| Compound | Symmetry | Theory | Bulk modulus [GPa] | experimental value |
|---|---|---|---|---|
| Ga2SbAs | Pmn21 | r2SCAN+rVV10 | 64 | - |
| AlSb | Cm | r2SCAN+rVV10 | 52 | AlSb (zincblende, F-43m): bulk modulus = 58 GPa |
| Mg₄HgCd₄S₉ | P3m1 | DFT-r2SCAN | 60 | - |
| PbBiMnO₄ | P-42₁c | r2SCAN+U | 45 | - |
| AlSi₄C₄N | R3m | DFT-r2SCAN | 223 | - |
| KBa₂SrPOTe | Imm2 | r2SCAN+rVV10 | 35 | - |
| Tl₄GaSi₃Te₉ | R-3m | r2SCAN+rVV10 | 15 | - |
| Ni3Si | P63/mmc | DFT-r2SCAN | 240 | - |
| MoTc₄Si₃ | I4/mcm | DFT-r2SCAN | 276 | - |
| Tb4CO3 | P2/c | DFT-r2SCAN | 154 | - |
| Au₅ZnSi | P4/mmm | DFT-r2SCAN | 140 | - |
| InGaAl₅Sb₅As₂ | P1 | DFT-r2SCAN | 58 | - |
| CdNpO₄ | Cmmm | r2SCAN+U | 134 | - |
| Al₇O₃(PO₄)₅ | P1 | DFT-r2SCAN | 42 | - |
| PaTcGe | Pnma | DFT-r2SCAN | 141 | - |
| Li₂Cu | Fmmm | DFT-r2SCAN | 32 | - |